Simulation summary

Na6MnCl8 [Fm-3m] / PBE+rVV10L+U / magnetic moment: 0.33 μB/atom
orthorhombic NiPtFe2 [Pmmm, orthorhombic], (110) facet, 8.5 Å film / LDA (remark: doubtful: it includes the strain energy of another functional's geometry) / surface energy: 2.71 J/m2